First-principles data

Formula & Case & Functional & Remark & Result \\
\hline
bare TiN(100) & reaction [C4H7O2]* + Ru(EtCp)2 → EtCp* + [C4H7O2]Ru(EtCp)* (Ru(EtCp)2 = bis(ethylcyclopentadienyl)ruthenium) at a full inhibitor layer of butanoic acid (bound by nPrCOOH → C4H7O2* + ½ H2; 5.6 per nm²), less one molecule per cell,, 1.78 nm² cell & r2SCAN+rVV10 & not checked against measurements; a lower path may exist; from a constrained structure, not a true saddle & TS energy relative to separated reactants 4.98 eV; ΔE‡ (from the adsorbed state) 5.73 eV \\
amorphous HfO2 with 6.7×10¹⁴ OH/cm² & reaction O-[C3H9Si]* + GaMe3 → O-GaMe2* + [C3H9Si]Me (GaMe3 = trimethylgallium) at a full inhibitor layer of (dimethylamino)trimethylsilane (bound by SiMe3(NMe2) + H* → SiC3H9* + C2H7N; 2.5 per nm²), 1.19 nm² cell & ωB97M-V//r2SCAN+rVV10 & not checked against measurements; one patch of a glass that a learned potential made & TS energy relative to separated reactants 1.66 eV; ΔE‡ (from the adsorbed state) 2.57 eV; reaction energy with the products still adsorbed, referenced to the separated reactants -0.31 eV; reaction energy to the fully separated products, referenced to the separated reactants 0.23 eV \\
amorphous SiO2 with 4.1×10¹⁴ OH/cm² & bis(N,N'-diisopropylacetamidinato)cobalt adsorbed on a full inhibitor layer of (dimethylamino)trimethylsilane (bound by SiMe3(NMe2) + H* → SiC3H9* + C2H7N; 2.8 per nm²), less one molecule per cell,, 1.45 nm² cell & rev-vdW-DF2//r2SCAN+rVV10 & not checked against measurements; one patch of a glass that a learned potential made; the slab has a lower form & molecular adsorption energy (negative if bound) -0.75 eV \\
clean (110) facet of W & reaction Si(OH)(OtBu)3 → Si(OtBu)3* + OH* (Si(OH)(OtBu)3 = tris(tert-butoxy)(hydroxy)silane) at a full inhibitor layer of (dimethylamino)trimethylsilane (bound by SiMe3(NMe2) → SiC5H14N* + ½ H2; 2.0 per nm²), 1.48 nm² cell & rev-vdW-DF2//r2SCAN+rVV10 & not checked against measurements; a product has no bond to the surface, and might desorb; other bonds change too & reaction energy with the products still adsorbed, referenced to the separated reactants -0.40 eV \\
(2×2) oxygen-covered Ru(0001) surface (¼ ML in threefold hcp sites) & reaction Hf(NMe2)4 → C8H23HfN4* + H* (by C-H scission, on the surface's metal atoms; Hf(NMe2)4 = tetrakis(dimethylamido)hafnium) at a full inhibitor layer of (dimethylamino)trimethylsilane (bound by SiMe3(NMe2) → SiC3H9* + C2H6N*; 1.1 per nm²), 1.76 nm² cell & rev-vdW-DF2//r2SCAN+rVV10 & not checked against measurements; the inhibitors move aside, over an unknown barrier & TS energy relative to separated reactants 0.18 eV; ΔE‡ (from the adsorbed state) 1.03 eV; transition-state destabilization by the inhibitor (positive if raised), inhibited minus uninhibited surface at their respective best sites 2.10 eV; reaction energy with the products still adsorbed, referenced to the separated reactants -0.95 eV \\
clean (111) facet of Cu & bis(ethylcyclopentadienyl)ruthenium adsorbed on a full inhibitor layer of butylsilane (bound by SiH3(nBu) → SiC4H11* + ½ H2; 6.1 per nm²), less one molecule per cell,, 1.48 nm² cell & transition-state theory on r2SCAN+rVV10 & not checked against measurements; with estimated vibrations & Arrhenius activation energy of molecular desorption at 250 °C 0.73 eV; base-10 logarithm of the Arrhenius A factor for non-dissociative desorption in s⁻¹ at 250 °C 18.2; log10 of the first-order rate constant for molecular desorption in s⁻¹ at 150 °C 9.5; log10 of the first-order rate constant for molecular desorption in s⁻¹ at 250 °C 11.2; log10 of the first-order rate constant for molecular desorption in s⁻¹ at 350 °C 12.3 \\